Task: estimate the HSE06 hybrid DFT result for N on O's site next to N on O's site in monoclinic HfO2 [P21/c] (on the O site with 3 Hf neighbours at a mean 2.08 Å and the O site with 3 Hf neighbours at a mean 2.08 Å, net spin 2 μB at charge +2 and 1 μB at charge +1) (remark: the spin is unsure).
Answer: mass-weighted displacement ΔQ between the charge states (+2/+1) 2.64 amu^½ Å and largest displacement of an atom between the charge states (+2/+1) 0.13 Å

Task: estimate the DD-r2SCAN result for vanadium substituting for aluminum in corundum (Al2O3) (net magnetization 1 μB (q = +1), 2 μB (q = 0)).
Answer: mass-weighted displacement ΔQ between the charge states (+1/0) 1.14 amu^½ Å and largest displacement of an atom between the charge states (+1/0) 0.14 Å

Q: What does DD-r2SCAN give for C on O's site next to interstitial H in β-Ga2O3 [C2/m] (on the O site with 3 Ga neighbours at a mean 1.91 Å, net spin 1 μB at charge +2 and 0 μB at charge +1, in a metastable form at charge +1) (remark: it has rearranged away from the named sites; one charge is never the lowest (negative U))?
A: The mass-weighted displacement ΔQ between the charge states (+2/+1) is 3.43 amu^½ Å and the largest displacement of an atom between the charge states (+2/+1) is 0.57 Å.